Simulation summary

1. the reaction MoBr4* → MoBr3* + Br* on Mo(110) precovered with 14.3 Al per nm², 1.12 nm² cell: RPBE//rev-vdW-DF2 (remark: the clean surface's value is doubtful) transition-state destabilisation relative to the clean surface, both energies referenced to the gas (positive = less stable) 2.16 eV
2. a-InGaZnO (In:Ga:Zn = 2:3:1), Ga atom (bonded to 4 O; 3.08 Å from the defect) at an O vacancy holding two H (charge 0; as two H on metals; the missing O was bonded to 2 In and 2 Ga; nearest metals Ga at 2.2 Å, In at 2.3 Å, In at 2.4 Å, Ga at 2.5 Å and In at 3.4 Å): r2SCAN (remark: such values missed their lab check; a learned potential made the glass) C_Q(⁷¹Ga) 13.0 MHz, quadrupolar asymmetry 0.77
3. Al2O3 on the cation-terminated In0.5Ga0.5As(001) surface, O atom (bonded to 3 Al at 1.75 to 1.86 Å; 1.6 Å from the defect's centre; 2.2 Å into the amorphous Al2O3 from the interface) at an O vacancy (charge 0; 1.7 Å into the amorphous Al2O3 from the interface) in a stack: r2SCAN ΔSCF on HSE06 geometries (remark: atoms' shifts narrowly missed their lab check; one small model of the interface; the alloy is an ordered stand-in; includes a wider rearrangement of the stack; its carriers may lie in a trap of the stack's own) O 1s core-level shift relative to the same atom in the defect-free structure 2.46 eV
4. amorphous GeS2, one H2O molecule, at one cell's bottleneck, in a ring of 9 Ge and 9 S atoms, centred 2.72 Å from the nearest atom of the undisturbed glass, closest contact H to S 2.31 Å, at the transition state: r2SCAN+rVV10 (remark: a learned potential made the glass; a lower path may be missing) net Bader charge on the molecule -0.06 e, largest bond distance within the molecule 0.971 Å, largest single-atom displacement of the glass network 0.42 Å, host strain energy 0.12 eV
5. MgO in Fm-3m, interstitial O, net spin 1 μB at charge -1 and 0 μB at charge -2: DD-r2SCAN (remark: one charge is never the lowest (negative U); one vibration describes it poorly; such barriers missed their lab check, and real ones can be far lower) classical electron trapping barrier from configuration-coordinate potential energy curves, defect charge -1 before capture 0.00 eV, nonradiative electron capture barrier in the Marcus approximation, charge state -1 before capture 0.00 eV, Marcus barrier height for hole trapping at the defect with charge -2 0.87 eV
6. SiH2Cl2* → SiHCl2* + H* step on Si-terminated NbSi2(10-12) at a CH3O precoverage of 7.8 nm⁻², cell cross-section 1.53 nm^2: RPBE//rev-vdW-DF2 (remark: not checked against measurements; the surface itself rearranges; an adsorbed state may be short-lived; it may split as it lands) ΔrE for separately adsorbed species 2.11 eV
7. aqueous-phase scission of the germanium–oxygen bond in GeF3-OGe(OH)3 (a molecular model for GeO2) by H2O2 (whose oxygen–oxygen bond stays intact), plus 3 explicit H2O, etchant conc. 1 M, proceeding associatively: ωB97M-V/SMD//B3LYP-D4 (remark: this method missed its lab check) electronic part (gas phase) of the Gibbs activation barrier at 25 °C 86.6 kJ/mol, continuum solvation contribution to the Gibbs energy of activation at 25 °C -35.8 kJ/mol, ZPE contribution to ΔG‡ at 25 °C -3.8 kJ/mol, thermal enthalpy correction to ΔG‡ (excluding ZPE) at 25 °C -0.5 kJ/mol, entropy correction (-TΔS) to the Gibbs activation energy at 25 °C 0.1 kJ/mol
8. Al(CH3)2Cl + NH2 → Al(CH2)(CH3)Cl + NH3 (abstraction, gas phase): ωB97X-D3(BJ) entropy of reaction at 298 K and 1 bar -2.9 J/(mol K), zero-point energy difference (products minus reactants) 7.4 kJ/mol
9. Al(CH3CH(CH2)CH3) adsorbed on Al/Ru-terminated RuAl(110): r2SCAN+rVV10//rev-vdW-DF2 (remark: the same calculation in rev-vdW-DF2 missed its lab check; the slab's lower magnetic state isn't used) energy of formation from Al(s), CH4(g) and H2(g) 1.02 eV
10. HfO2 (amorphous) contacted on both sides by Ti3AlC(001), Al atom (bonded to 1 O at 1.93 Å and 7 Ti at 2.74 to 3.10 Å; 3.1 Å from the defect's centre; in the electrode's outer plane) at a Ti vacancy (in the electrode's outer plane) in a stack: PBEsol ΔSCF on r2SCAN geometries (remark: atoms' shifts narrowly missed their lab check; one small model of the interface; the stack's own moments are left out; the frozen core made Al's shifts 12% off in test molecules) ΔBE of Al 2p (reference: mean line inside the electrode, defect absent) 0.32 eV, Al 2p core-level shift in the initial-state approximation, relative to the average for atoms inside the electrode in the absence of the defect 0.39 eV, core-hole relaxation part of the Al 2p chemical shift with respect to the average line inside the electrode in the pristine structure -0.07 eV
11. HZO (HfZrO4) in Pc, C_O–Y_Zr, ferroelectric orthorhombic phase with alternating (001) planes of Hf and Zr, q = +1, at the O site neighboring 2 Zr at 2.04–2.16 Å and 1 Hf at 2.13 Å: r2SCAN net Bader charge of one hafnium atom located 2.9 Å from the centre of the defect 2.60 e, net Bader charge of one oxygen atom located 2.9 Å from the centre of the defect -1.35 e, net Bader charge of one oxygen atom located 3.0 Å from the centre of the defect -1.35 e, net Bader charge of one zirconium atom located 3.0 Å from the centre of the defect 2.63 e, average Bader charge of 3 O atoms 3.2 Å from the defect center -1.34 e, net Bader charge of one oxygen atom located 3.3 Å from the centre of the defect -1.33 e
12. α-In2Se3-type monolayer of In2SSe2 (Se-In-S-In-Se from the bottom), homogeneous polarization reversal with the lattice held fixed: r2SCAN (remark: not checked against measurements) polarization reversal barrier 96.80 meV per 5-atom cell